Calculated properties

With HSE06 ΔSCF on r²SCAN+rVV10 geometries, we obtain for a surface Hf atom (bonded to 6 O, and to O of the adsorbate; 1.6 Å below the adsorbate-free surface's top heavy atom) beside reacted acetic acid (split into C2H3O2 (on Hf) and H (on N)) on aminated monoclinic HfO2(001), with 3.8 bridging NH2 and 3.8 bridging OH per nm² (coverage 0.95 per nm²) (remark: its lab check passed, but had no case like this; the surface is metastable, as it has a lower form; its calibration, in a metal, may not carry over; other products may be lower; less sure for a transition metal in a compound) a core-level Hf 4f7/2 binding energy (from the vacuum level of the adsorbate-free surface, calibrated to one measured line) of 20.94 eV. Calculations on the (111) surface of L1_2 Al3Li with one Cl adatom per cell (surface unit cell of area 111 Å²) with PBEsol + Boltzmann transport (remark: the same calculation in r2SCAN missed its lab check on pure metals) yield a diffuseness 1 - p of electron scattering (share of drift momentum lost, 0 if specular) of 0.702, an added resistivity times thickness per surface of a thick film of 9.92 μΩ cm nm, a diffuse-scattering cross-section per defect of 1.8 Å² and a rise in resistivity times thickness over the clean surface's, scaled to one defect per nm² of 0.25 μΩ cm nm. With ωB97M-V//ωB97X-D3(BJ), we obtain for gaseous SiMe2(vinyl) (name: dimethyl(vinyl)silicon) (remark: not checked against measurements) a vertical ionization energy of 6.91 eV, an adiabatic ionization energy of 5.99 eV, a vertical electron affinity of 0.49 eV, an adiabatic electron affinity of 1.06 eV and an anion vertical detachment energy of 1.56 eV. Calculations on the band of the rock of SiH3 bonded to Ge (4 modes per cell) at the reacting site after the step Si2H6(g) → SiH3* + SiH3* (at two bonded surface atoms (bare Ge and bare Ge)) on otherwise H-covered Si(110) (1.3 nm² cell) with DFT-PBEsol (remark: not checked against measurements; the product may have lower forms; rough, from few k-points) yield an infrared intensity (per cell, summed over both in-plane directions) of 4.4 km/mol. With scalar-relativistic CCSD(T), we obtain for the isolated neutral C–Ir diatomic system (lowest-energy state found, with respect to the isolated atoms) (remark: not checked against measurements; lacks spin-orbit coupling, which matters here) an interaction energy (0.8 Å apart) of 123.0 eV, an interaction energy (0.9 Å apart) of 67.37 eV, an interaction energy (1 Å apart) of 35.45 eV, an interaction energy (1.1 Å apart) of 16.79 eV, an interaction energy (1.2 Å apart) of 5.768 eV and an interaction energy (1.3 Å apart) of -0.676 eV. Calculations on an O atom (bonded to 1 In, 1 Ga and 1 Zn; to 2 In, 1 Ga and 1 Zn without the defect; 2.83 Å from the defect) at an O vacancy (charge +2; the missing O was bonded to 1 In, 2 Ga and 1 Zn; nearest metals Ga at 1.9 Å, Ga at 2.0 Å, Zn at 2.1 Å, In at 2.5 Å and Zn at 3.7 Å) in low-density amorphous InGaZnO4 (5.24 g/cm³) with DFT-r2SCAN (remark: such values missed their lab check; a learned potential made the glass; includes a lasting rearrangement of the glass) yield a quadrupole coupling C_Q of ¹⁷O of 4.66 MHz and a field-gradient asymmetry η of 0.26. With PBEsol ΔSCF on r²SCAN+rVV10 geometries, we obtain for a Cl atom (in Al2Cl5; bonded to Al; one of 2 alike) of reacted Al2Cl6 (split into Al2Cl5 (on Cu) and Cl (on Cu)) on bare (111)-oriented copper surface (at a coverage of 1.14/nm²) (remark: its lab check passed, but had no case like this; other products may be lower) a core-level Cl 2p3/2 binding energy (from the Fermi level, calibrated to one measured line) of 198.51 eV. With RPBE ΔSCF on r²SCAN+rVV10 geometries, we obtain for a C atom (bonded to 3 H and N; one of 2 alike) of intact adsorbed SiMe3(NMe2) on bare (0001)-oriented cobalt surface (at a coverage of 1.19/nm²) (remark: its lab check passed, but had no case like this) a core-level C 1s binding energy (from the Fermi level, calibrated to one measured line) of 285.51 eV. With DFT-r2SCAN, we obtain for V_O near the a-Al2O3/β-Ga2O3(-201) interface (1.1 Å into the β-Ga2O3 from interface 1) (remark: one site in one model; the same calculation in HSE06 missed its lab check) a transition level above valence band of β-Ga2O3 (+2/0) of 1.44 eV. With LAK on r²SCAN geometries, we obtain for a Ga atom (neighbours O at 1.86, 1.87, 1.87 and 1.89 Å; H at 1.95 Å; nearest metal Ga at 2.72 Å; 1.95 Å from the defect) at an O vacancy holding two H (charge +1; as two H on metals; the missing O was bonded to 2 Ga and 2 Zn; nearest metals Ga at 2.2 Å, Zn at 2.4 Å, Ga at 2.4 Å, Zn at 2.6 Å and Ga at 3.6 Å) in amorphous Ga-Zn oxide (Ga:Zn = 2:1) (remark: a learned potential made the glass; this form is never the stable one in HSE06) a net s spin on the atom (in its PAW sphere) of -0.009 electrons, a net p spin on the atom (in its PAW sphere) of -0.007 electrons and a net d spin on the atom (in its PAW sphere) of 0.014 electrons. With r²SCAN-D4//ωB97X-D3(BJ), we obtain for gaseous GeMe3(Me-amd) (name: (N,N'-dimethylacetamidinato)trimethylgermane) (remark: not checked against measurements) a vertical ionization energy of 7.27 eV and an adiabatic ionization energy of 6.97 eV. With CCSD(T)//ωB97X-D3(BJ), we obtain for the gas-phase dissociative electron attachment e⁻ + CrMe → Cr⁻ + CH3 (remark: not checked against measurements) a thermochemical threshold energy at 0 K of 1.36 eV. Calculations on the gas-phase dissociation SiCl3(dmae)⁻ → SiCl2(dmae) + Cl⁻ (dmae: 2-dimethylaminoethoxo) with ωB97M-V//ωB97X-D3(BJ) (remark: not checked against measurements) yield a dissociation energy at 0 K of 1.28 eV. With DFT-PBEsol, we obtain for polar orthorhombic (Pca21) ZrO2 with Ca on 3.12% of the cation sites and compensating vacancies on 1.56% of the O sites ((001) film at +2% biaxial strain, one quasi-random Zr31CaO63 cell, uniform polarization reversal through the tetragonal structure) (remark: not checked against measurements; the tetragonal structure is no minimum here, so the path may pass by others) an energy of the reversed state relative to the start, with the dopants left in place of 9.3 meV per formula unit and a spontaneous polarization (half the charge switched along c) of 42.4 μC/cm². Calculations on diffusion of the Al vacancy along the coincidence interface of Al3Sc(111) with Ta-terminated WC-type TaN(0001) (1:4 surface unit cells, twist angle 0°, in-plane strain in TaN of -1.6% and -1.6%) with DFT-r2SCAN (remark: this method missed its lab check; an idealized interface) yield a segregation energy from the same defect in bulk Al3Sc (negative if bound) of 0.27 eV. With DFT-PBEsol, we obtain for perovskite BaTiO3 with 5 Hf for Ti in 8 formula units (one quasi-random cell, stress-free, space group Amm2) (remark: not checked against measurements; its symmetry isn't settled) a lowest zone-center optical phonon (40-atom cell, no LO-TO splitting) of 21 cm-1 and a highest zone-center optical phonon (40-atom cell, no LO-TO splitting) of 852 cm-1. Calculations on silicon-doped zinc blende Al0.67Sc0.33N, 6.25% of cation sites, with vacancy compensation on 2.08% of cation sites (no applied stress, one SQS realization with cell contents Al28Sc16Si3N48) with r²SCAN+rVV10 (remark: not checked against measurements) yield an energy relative to the wurtzite phase of 101.4 meV per formula unit. Calculations on a C atom (bonded to O and Ru, and to 2 Ru and Al of the surface; one of 3 alike) of intact adsorbed tricarbonyl(1,3-cyclohexadiene)ruthenium on bare RuAl(110) surface (at a coverage of 1.00/nm²) with r²SCAN ΔSCF on r²SCAN+rVV10 geometries (remark: not checked against measurements) yield a core-level C 1s binding-energy shift (relative to C bonded to O and Ru in gaseous Ru(chd)(CO)3, after adding the adsorbate-free surface's work function) of -2.87 eV, an initial-state part of the C 1s shift (relative to C bonded to O and Ru in gaseous Ru(chd)(CO)3, after adding the adsorbate-free surface's work function) of 0.25 eV and a final-state (screening) part of the C 1s shift (relative to C bonded to O and Ru in gaseous Ru(chd)(CO)3, after adding the adsorbate-free surface's work function) of -3.12 eV. With DFT-r2SCAN, we obtain for an O atom (bonded to 2 In and 1 Zn; 2.85 Å from the defect) at an O vacancy holding two H (charge +2; as one H on metal and a hydroxyl; the missing O was bonded to 2 Ga and 1 Zn; nearest metals Ga at 1.9 Å, Ga at 2.0 Å, Zn at 2.9 Å, Ga at 3.3 Å and Ga at 3.3 Å) in a-InGaZnO (In:Ga:Zn = 1:3:2) (remark: not checked against measurements; a learned potential made the glass; without the cell's charged background, about 0.2 eV higher per unit of positive charge; with the core hole its sign may differ) an initial-state O 1s binding-energy shift (relative to its element's mean in the defect-free film) of 0.23 eV and an initial-state O 1s binding-energy shift (relative to the same atom without the defect) of 0.53 eV. With ωB97M-V/SMD//B3LYP-D4, we obtain for the first transition state in the aqueous cleavage of the Sb-O bond of Sb(OH)2-OSb(OH)2 (a cluster model of the native oxide of a III-V compound of Sb) by acid hydrolysis with H3O⁺ (3 further explicit waters, etchant at 1 mol/L, associative path; at this point: Sb-O forms) a Sb-O Wiberg bond order (bond to the leaving group) of 0.70, an intrinsic atomic orbital charge on the central Sb of 1.64 e, an intrinsic atomic orbital charge on the leaving O of -0.98 e and a Sb-O Wiberg bond order (forming bond) of 0.04. With PBE0-D3(BJ)/SMD//B3LYP-D4, we obtain for the aqueous cleavage of the Si-C bond of Si(CH2SiH3)2(OH)-CH2SiH3 (a cluster model of SiC or SiCO) by F⁻ (3 further explicit waters, etchant at 1 mol/L, an alternative to the lowest path found, direct path with no adduct) (remark: this method missed its lab check) a Gibbs energy barrier at 25 °C (largest rise from the reactants or any minimum reached first) of 151.8 kJ/mol. Calculations on gaseous Co(CO)2(NO)(OH2) (name: aquadicarbonyl(nitrosyl)cobalt) with binary-encounter-Bethe (BEB) theory on Hartree-Fock orbitals with an ωB97M-V threshold (remark: not checked against measurements; its ionization threshold is unsure; Hartree-Fock's electronic state may differ from DFT's; spin-contaminated) yield a total electron-impact ionization cross section at 50 eV of 10.3 Å², a total electron-impact ionization cross section at 70 eV of 11.8 Å², a total electron-impact ionization cross section at 100 eV of 12.5 Å², a total electron-impact ionization cross section at 200 eV of 11.3 Å², a total electron-impact ionization cross section at 500 eV of 7.41 Å² and a total electron-impact ionization cross section at 1000 eV of 4.72 Å². Calculations on cubic calcium platinum silicide CaPtSi (P2_13, #198) (r2SCAN-optimized geometry) with r²SCAN + Boltzmann transport with a constant mean free path (remark: not checked against measurements) yield a transverse orbital magnetoresistance Δρ/ρ (averaged over three axes, with field times mean free path at 100 T nm) of 0.86 %, a transverse orbital magnetoresistance Δρ/ρ (averaged over three axes, with field times mean free path at 1000 T nm) of 39 %, a longitudinal orbital magnetoresistance Δρ/ρ (averaged over three axes, with field times mean free path at 100 T nm) of 0.38 % and a longitudinal orbital magnetoresistance Δρ/ρ (averaged over three axes, with field times mean free path at 1000 T nm) of 7.6 %. Calculations on a vacancy on the nitrogen sublattice neighboring an interstitial hydrogen atom in wurtzite GaN (q = +1, S = 1/2, approximate Cs symmetry) with r²SCAN on HSE06 geometries (remark: this charge is never the stable one) yield a net spin on all the Ga atoms of 0.51 electrons, a net spin on all the H atoms of 0.15 electrons and a net spin on all the N atoms of 0.34 electrons.